Within MACE-MPA-0 (machine-learned potential), monoclinic Co2Rh (C2/m) is found to have a heat of formation of 0.07 eV/atom.
Within PET-OMat-S (machine-learned potential), Hg3Zn3SeTe5 (P3m1) is found to have a heat of formation of -0.30 eV/atom.
Within WC, rutile tantalum dioxide (remark: doubtful: it includes the strain energy of another functional's geometry) is found to have a heat of formation of -2.65 eV/atom.
K2ZrWO6 (P4/mmm) was studied in DFT-r2SCAN (remark: doubtful: it includes the strain energy of another functional's geometry), where its heat of formation equals -2.69 eV/atom.
Within PBE+D3(BJ), MgZnO2 (I-42d) is found to have a heat of formation of -2.06 eV/atom.
monoclinic GaMgSe2I (P2/m) was studied in DFT-PBEsol, where its heat of formation equals -0.59 eV/atom.
rhombohedral In2NBr (R3m) was studied in r2SCAN+D3(BJ) (remark: doubtful: it includes the strain energy of another functional's geometry), where its heat of formation equals -0.19 eV/atom.
Within WC, hexagonal Zr2Pb2P3Cl3 (P-6m2) (remark: doubtful: it includes the strain energy of another functional's geometry) is found to have a heat of formation of -0.69 eV/atom.
trigonal Ti2ZrN3 (P-3m1) (P3m1 atomic arrangement with 17% mixed pairs) was studied in vdW-DF-cx, where its heat of formation equals -2.20 eV/atom.
tetragonal ordered Hf0.25Zr0.75S2 (P-4m2) was studied in SevenNet-l3i5+D3(BJ) (machine-learned potential), where its heat of formation equals -1.48 eV/atom.
tetragonal In2NiCo (P4/mmm) was studied in DFT (LDA), where its heat of formation equals -0.01 eV/atom.
hexagonal InBN2 (P-6m2) was studied in PET-OMAD-S (machine-learned potential), where its heat of formation equals 0.92 eV/atom.
hexagonal tungsten carbide (P63mc) was studied in DFT-PBEsol, where its heat of formation equals 0.53 eV/atom. When WC (hexagonal, P-6m2) is measured, the formation enthalpy is -9.1 kcal/mol, or -0.197 eV/atom.
Within PBE+U, rhombohedral Mn3LiCs2F12 (R-3m) is found to have a heat of formation of -2.97 eV/atom.
Within PET-OMat-S (machine-learned potential), tetragonal ZrCrCN (P4/mmm) (remark: not the ground state) is found to have a heat of formation of -0.59 eV/atom.
Within DFT-PBEsol, tetragonal CuAsSe2 (P-4m2) is found to have a heat of formation of 0.00 eV/atom. Experiment gives CuAsSe2 (phase not stated) a formation enthalpy of -73.8 kJ/mol, or -0.191 eV/atom (298 K, EMF).
Within DFT-PBE, rhombohedral ordered Si2.5Ge0.5C2 (R3m) (remark: doubtful: it includes the strain energy of another functional's geometry) is found to have a heat of formation of -0.01 eV/atom.
orthorhombic Nb3Ti2CN4 (Immm) was studied in DFT-PBEsol, where its heat of formation equals -1.37 eV/atom.
Within MACE-MPA-0 (machine-learned potential), cubic SrRuO3 (Pm-3m) is found to have a heat of formation of -1.89 eV/atom.
monoclinic ordered W0.5Mo0.5O3 (P21/m) was studied in r2SCAN+rVV10, where its heat of formation equals -2.16 eV/atom.
Si4SSe7 (C2) was studied in DFT-PBE, where its heat of formation equals -0.45 eV/atom.
orthorhombic gallium tantalate (Cmc21) was studied in DFT (LDA) (remark: doubtful: it includes the strain energy of another functional's geometry), where its heat of formation equals -2.55 eV/atom.
tetragonal FeNiSe2 (P-4m2) was studied in DFT (LDA) (remark: not the ground state; doubtful), where its heat of formation equals -0.30 eV/atom.
Within PET-OMat-S (machine-learned potential), rhombohedral NiRuZr2Si2 (R-3m) is found to have a heat of formation of -0.35 eV/atom.
TaVO5 (Pm) was studied in DFT-PBE (remark: doubtful: it includes the strain energy of another functional's geometry), where its heat of formation equals -2.46 eV/atom.
Within WC, hexagonal InCsO2 (P63/mmc) (remark: doubtful: it includes the strain energy of another functional's geometry) is found to have a heat of formation of -1.50 eV/atom.
Within SevenNet-l3i5 (machine-learned potential), monoclinic ordered PbS0.75Se0.25 (C2/m) is found to have a heat of formation of -0.55 eV/atom.
monoclinic SnSSe (C2/m) was studied in DFT (LDA), where its heat of formation equals -0.41 eV/atom.
Within DFT-PBEsol, HgZnSSe (P3m1) is found to have a heat of formation of -0.42 eV/atom.
Within DFT (LDA), orthorhombic ordered Sn0.125Si0.875 (Pmm2) is found to have a heat of formation of 0.06 eV/atom.
TlI (Cmcm) was studied in DFT (LDA), where its heat of formation equals -0.83 eV/atom. Experiment gives it a formation enthalpy of -123.8 kJ/mol (298 K).
Within MACE-MPA-0 (machine-learned potential), FePtNi2 (P3m1) is found to have a heat of formation of 0.00 eV/atom.